Calculated properties

With LAK on r2SCAN geometries, we obtain for a Zn atom (bonded to 4 O; 3.53 Å from the defect) at interstitial H (charge +1; as a hydroxyl; nearest metals Zn at 2.4 Å, Zn at 2.4 Å, Zn at 2.5 Å, Zn at 2.5 Å and Zn at 2.7 Å) in a-GaZnO (Ga:Zn = 1:5) (remark: such values missed their lab check; a learned potential made the glass) a C_Q (e²qQ/h) of ⁶⁷Zn of 32.7 MHz.
With HSE06, we obtain for Au on Si's site in zinc-blende SiGe in F-43m (an ordered alloy, charge +1, spin 1, about C1 symmetry, nucleus: Ge with 3 Si at 2.38 to 2.41 Å and 1 Au at 2.49 Å, 2.49 Å from the atom with the most spin) (remark: the ground state is unsure) a local spin population from Voronoi analysis of 0.234 electrons, an integrated s spin density inside the atomic PAW sphere of 0.012 electrons, a p contribution to the site's PAW-sphere spin magnetisation of 0.123 electrons and an integrated d spin density inside the atomic PAW sphere of 0.004 electrons.
Calculations on a Ga atom (neighbours O at 1.80, 1.84, 1.87 and 1.88 Å; nearest metal Ga at 2.93 Å; 2.28 Å from the defect) at interstitial H (charge +1; as a hydroxyl; nearest metals Ga at 2.3 Å, Ga at 2.4 Å, Ga at 2.6 Å, Ga at 3.3 Å and Ga at 3.3 Å) in a-GaZnO (Ga:Zn = 2:1) with HSE06 ΔSCF on r2SCAN geometries (remark: not checked against measurements; a learned potential made the glass; without the cell's charged background, about 0.2 eV higher per unit of positive charge) yield a gallium 2p core-level binding energy minus its mean value in the film without defects of 0.09 eV.
Calculations on the etch step *HfF5 + HF(g) → *HfF5-F + H (on 1 O) (HF splitting its H-F bond) on amorphous HfO2 with 6.7 F per nm² (at a site where one Hf atom starts bonded to F at 1.89, F at 2.06, F at 2.09, F at 2.15, F at 2.16, O at 1.96 Å, 1.19 nm² cell) with ωB97M-V//r2SCAN+rVV10 (remark: not checked against measurements; an adsorbed atom ends beneath the surface; one patch of a glass that a learned potential made; one site of one small amorphous model; the surface is metastable, as it has a lower form) yield an energy of the lowest-lying product found for the same dissociation relative to the separated reactants (connectivity may differ from that written) of -0.88 eV.
Calculations on the elementary step Si₂H₆(ads) → SiH₃SiH₂(ads) + H(ads) on CsCl-structured RuSi(110) terminated by both Ru and Si, at PF₃ precoverage of 3.1 nm⁻² (in-plane cell area 0.97 nm²) with optB88-vdW//rev-vdW-DF2 (remark: the same calculation in rev-vdW-DF2 missed its lab check on clean surfaces' barriers; an adsorbate has partly split; it may split as it lands) yield a reaction barrier measured from the adsorbed reactant of 0.81 eV.
With r2SCAN on HSE06 geometries, we obtain for Cr at the La position in hexagonal lanthanum sesquioxide in P3̄m1 (charge -2, spin 5/2, about C1 symmetry, nucleus: O with 1 Cr at 2.03 Å and 3 La at 2.35 to 2.43 Å, 2.03 Å from the atom with the most spin, mean of 2 alike) (remark: this charge is never the stable one; the ground state is unsure; in a test radical the isotropic part was over 25% off the all-electron value) a ¹⁷O A_iso of -0.54 MHz and a ¹⁷O anisotropic HFCC A_aniso (A∥ = A_iso + 2A_aniso) of 1.16 MHz.
Calculations on Cr at the Al position in wurtzite aluminium nitride (M_tot = 4 μ_B at q = -1, M_tot = 5 μ_B at q = -2) with HISS (remark: such barriers missed their lab check, and real ones can be far lower) yield a classical electron trapping barrier from configuration-coordinate potential energy curves, defect charge -1 before capture of 0.01 eV and a Marcus barrier for conduction-band electron capture by the -1 charge state of 0.01 eV.
Calculations on the Mo(OH)₂F₄ + H₂O → Mo(OH)₃F₃ + HF protolysis transition state in the gas phase (on the singlet potential energy surface) with ωB97X-D3(BJ) yield an imaginary frequency magnitude of 456 cm⁻¹ and a sum of Hirshfeld charges on the atoms of the first reactant of -0.04 e.
With PBEsol ΔSCF on r2SCAN+rVV10 geometries, we obtain for a C atom (in C6H16HfN2; bonded to 3 H and N; one of 2 alike) of the adsorbed product of the step O-H* + O-Hf(NEtMe)3* → (O)2Hf(NEtMe)2* + HNEtMe (earlier: Hf(NEtMe)4 binds at O-H and loses NEtMe as HNEtMe) on am-InGaZnO₄ with a surface OH concentration of 6.9 per nm² (adsorption density 0.86 nm⁻²) (remark: not checked against measurements; one small patch, and a learned potential made the glass; the surface is metastable, as it has a lower form; the product may have lower forms) a carbon 1s core-electron binding-energy shift relative to C bonded to 3 H and N in gaseous Hf(NEtMe)4, averaged over 4 such atoms of -0.03 eV.
Calculations on NO adsorbed on α-cristobalite SiO2(101) with 4.9 F per nm² (coverage 0.61 per nm², intact) with ωB97M-V//r2SCAN+rVV10 (remark: not checked against measurements) yield an adsorption energy, defined as E(adsorbate/surface) − E(surface) − E(free adsorbate) of -0.17 eV.
With PBE0-D3(BJ)/SMD//B3LYP-D4, we obtain for the aqueous cleavage of the Ge-N bond of GeF3-NHGe(OH)3 (a cluster model of the oxidised surface of a nitride of Ge) by HF with H3O⁺ (3 further explicit waters, etchant at 1 mol/L, its parts already together, associative path) (remark: this method missed its lab check) a Gibbs free energy of the product complex relative to the separated reactants at 25 °C of -60.9 kJ/mol.
Calculations on an O atom (bonded to 1 In, 1 Ga and 1 Zn; 2.31 Å from the defect) at an O vacancy holding two H (charge +2; as one H on metal and a hydroxyl; the missing O was bonded to 2 In and 1 Ga; nearest metals In at 2.0 Å, In at 2.1 Å, Ga at 2.8 Å, Ga at 3.0 Å and Ga at 3.4 Å) in amorphous In-Ga-Zn-O (In:Ga:Zn = 3:2:1) with LAK on r2SCAN geometries (remark: such values missed their lab check; a learned potential made the glass; the sign means little, as η is near 1) yield a ¹⁷O quadrupolar coupling constant C_Q of -4.69 MHz.